Calculated properties

HCOOH adsorbed on Br-precovered Mo(110) with 5.3 Br atoms per nm², surface cell area 1.12 nm² by rev-vdW-DF2 (remark: the layer rearranges into a higher form than its reference, and a lower one may exist) → d_min(O–Mo), adsorbate O to surface Mo 2.10 angstrom, d_min(C–Mo), adsorbate C to surface Mo 2.44 angstrom, largest O-C bond length inside the adsorbate 1.47 angstrom, C-H bond length of the adsorbed species 1.10 angstrom, O-H bond length of the adsorbed species 0.99 angstrom
H2O on Mo/N-terminated β-Mo2N(001) by rev-vdW-DF2 → d_min(O–Mo), adsorbate O to surface Mo 2.29 angstrom, O-H bond length of the adsorbed species 0.98 angstrom